DFT-r2SCAN run on a Si dangling bond (backed by two Si and one O) near the interface of Al2O3 on Si(001), 0.6 Å into the Si from interface 2, the lower (001) face of Si against Al2O3, total charge 0, reaction: Si• + HF → Si-F + H (remark: one path at one site in one model; the released atom ends up bonded, not free; an end point may not be fully relaxed; not checked against measurements) finished: formation energy of the final state from the neutral dangling bond and gas-phase HF = -1.05 eV
HISS run on an In dangling bond (backed by two As and one O) near the interface of HfO2 on In-terminated InAs(001), 0.3 Å into the InAs from interface 1, the upper cation-terminated (001) face of InAs against HfO2, total charge 0, reaction: among the atoms of In• + HF, a step that breaks As-In and F-H and forms As-H (remark: one path at one site in one model; not checked against measurements) finished: formation energy of the final state from the neutral dangling bond and gas-phase HF = -0.48 eV